- calcium ferrite [R-3]: r²SCAN+U net moment 0.00 μB/atom
- ThPdSn [F-43m]: DFT (r2SCAN) net moment 0.00 μB/atom
- Bi2O(SO4)2 [C2]: DFT (PBE) net moment 0.00 μB/atom
- Rb2FeF6 [I4/mmm]: DFT (r2SCAN) net moment 0.00 μB/atom
- Li2FeCrO4 [C2/m]: r²SCAN+U net moment 0.25 μB/atom
- Cu7O8 [Cmmm]: DFT (r2SCAN) net moment 0.00 μB/atom
- NaLuTe2 [R-3m]: r²SCAN+rVV10 net moment 0.00 μB/atom
- Al2GeVO6 [R-3]: DFT (r2SCAN) net moment 0.00 μB/atom